First-principles data

| crystal | system | method | remark | weight of Fe-centered 4s orbitals in the relaxed anion's excess-electron orbital [%] | weight of C-centered 2p orbitals in the relaxed anion's excess-electron orbital [%] | fraction of the excess-electron orbital not spanned by the occupied free-atom shells at the anion equilibrium geometry [%] | root-mean-square (RMS) radius of the orbital occupied by the extra electron in the geometry-optimized anion [angstrom] |
|---|---|---|---|---|---|---|---|
| gaseous Fe(cod) | name: (1,5-cyclooctadiene)iron | ωB97M-V//ωB97X-D3(BJ) | a ground state's spin is unsure; spin-contaminated; more diffuse functions might bind the anion more | 48 | 5 | 43 | 3.0 |